First-principles data

Task: estimate the r²SCAN ΔSCF on r²SCAN+rVV10 geometries result for a C atom (in C6H16HfN2; bonded to 3 H and N; one of 2 alike) of the adsorbed product of the step O-H* + O-Hf(NEtMe)3* → (O)2Hf(NEtMe)2* + HNEtMe (earlier: Hf(NEtMe)4 binds at O-H and loses NEtMe as HNEtMe) on dimerized Si(100) (2×1) fully covered by OH/H pairs, one per dimer, with the OH groups in line along one side of the row (surface concentration Γ = 0.85 nm⁻²) (remark: not checked against measurements; the product may have lower forms).
Answer: carbon 1s core-level shift (CLS) from the C site with 3 H and one N as nearest neighbours in an isolated Hf(NEtMe)4 molecule -0.42 eV, C 1s binding energy shift excluding final-state screening, with respect to C bonded to 3 H and N in gas-phase TEMAHf 0.33 eV and contribution of final-state effects to the C 1s XPS shift relative to carbon bonded to 3 H and N in gaseous tetrakis(ethylmethylamido)hafnium -0.75 eV